Computed values

Cs<sub>2</sub>Tl<sub>3</sub>Cl<sub>5</sub> in C2/m, #12, (100) surface plane, 20.0 Å slab; OFR2; ionization potential (IP): 5.17 eV
ordered Hf<sub>0.5</sub>Ti<sub>0.5</sub>N in R3m, #160, Hf<sub>Ti</sub><sup>0</sup>, supercell size: 28 atoms; GGA-PBEsol; density of electronic states g(E) within roughly 0.4 eV on either side of the Fermi level: 0.384 states/eV per atom
Ga<sub>2</sub>Ge<sub>2</sub>O<sub>7</sub> in P2<sub>1</sub>/c, #14, (010) surface plane, 9.7 Å slab; HSE; mean nearest-neighbour distance: 1.772 angstrom; geometric slab thickness excluding atomic radii: 8.936 angstrom; separation of the closest pair of atoms: 1.691 angstrom
Pb6HfO8 in Fm-3m; SevenNet-0 (machine-learned potential); bulk elastic modulus: 80 GPa
Ti<sub>3</sub>MoCo<sub>2</sub>Si<sub>2</sub>Ge in Pm, #6; GGA-PBEsol; volume per atom: 13.5 Å3/atom
Mg<sub>5</sub>VO<sub>6</sub> in C2/m, #12, (010) surface plane, 4.5 Å slab; HSEsol; maximum spin magnetic moment on a single atom: 1.814 μ_B
RbNa<sub>2</sub>Au<sub>3</sub>Bi<sub>2</sub> in R-3m, #166; SOGGA11; volume per atom: 29.5 Å3/atom
GeNbSi2Ta2Ti3 in Amm2; GGA-PBEsol; volume per atom: 15.6 Å3/atom